GGA-PBEsol predicts that the A step (close-packed, with a square microfacet) on the N-ended (111) surface of TiN (Fm-3m) (unreconstructed, one layer high, from the vicinal (335) surface with terraces 9.5 Å wide, second lowest-energy edge termination in PBEsol at midway chemical potentials, whose least coordinated atom is Ti with 3 neighbours, with 1.3 fewer N atoms per period than the crystal and its terraces would have, for the Ti atom with 3 neighbours within 2.53 Å) has an atomic shift from the bulk-truncated position perpendicular to the vicinal plane (positive toward the vacuum) of -0.25 Å, an average change from bulk in the lengths of bonds to neighboring atoms of -7.3 % and an εd − EF (occupied states only) of -2.99 eV.
GGA-PBEsol predicts that sulfur interstitial at a screw dislocation with Burgers vector b = 1/2⟨111⟩ in W (Im-3m) (1/2⟨111⟩ dislocation, line along ⟨111⟩, one defect every 8.2 Å along the dislocation) (remark: the same calculation in r2SCAN missed its lab check) has a defect–dislocation binding energy, positive for attraction of 4.56 eV.
GGA-PBEsol predicts that the rock-salt TiN(001) / bcc Mo(110) junction (listed from the bottom up, matched at 5:7 surface cells, strained by up to 2.6%, each crystal's close-packed rows turned from the last one's by 9°) (remark: the same calculation in r2SCAN missed its lab check; an idealized interface) has a work of adhesion (W_adh) between the lower TiN slab and the upper molybdenum slab of 2.91 J/m².
LAK on r²SCAN geometries gives the 24 Zn atoms in InGaZnO4 quenched into the amorphous state at 270 K ps⁻¹ (no defects, quench #7) (remark: such values missed their lab check; a learned potential made the glass) an overall mean magnitude of the ⁶⁷Zn NMR quadrupolar coupling C_Q of 19.5 MHz, a magnitude of the ⁶⁷Zn quadrupole coupling constant C_Q averaged over the 15 atoms with 4 O nearest neighbors of 21.7 MHz and a magnitude of the ⁶⁷Zn quadrupole coupling constant C_Q averaged over the 7 atoms with 5 O nearest neighbors of 14.3 MHz.
r²SCAN+rVV10 gives a Pca2_1 HfO2 (001) slab in vacuum (3 cation layers) (polarization along c, per 26 Å² cell: 2 H2O on each side, 1 H⁺ removed from the positive side and added to the negative side) (remark: not checked against measurements) an eff. coordination no., cation layer 1 from the positive-polarization side of 6.8, an eff. coordination no., cation layer 2 from the positive-polarization side of 6.7 and an eff. coordination no., cation layer 3 from the positive-polarization side of 6.8.
optB88-vdW//rev-vdW-DF2 gives the reaction SiClI* → SiCl* + I* on Si-terminated CoSi2(111) (remark: the same calculation in rev-vdW-DF2 missed its lab check; the saddle has no imaginary mode on a rigid slab) an ETS − EIS, with the adsorbed reactant as initial state of 0.30 eV.
PBE0-D3(BJ) predicts that the gas-phase reaction SiH3(NHtBu) → SiH2 + tBuNH2 (remark: not checked against measurements) has a heat of reaction at 298 K (ΔH, negative if exothermic) of 279.2 kJ mol⁻¹ and an entropy of reaction at 298 K and 1 bar of 153 J/(mol K).
rev-vdW-DF2 predicts that AlH(CH3)Br on Al-terminated Al3Ti(110) (remark: this method missed its lab check) has an adsorption energy, with more negative values meaning stronger binding of -1.84 eV and a ΔEf [Al(s), HBr(g), CH4(g), H2(g) reference] of -1.86 eV.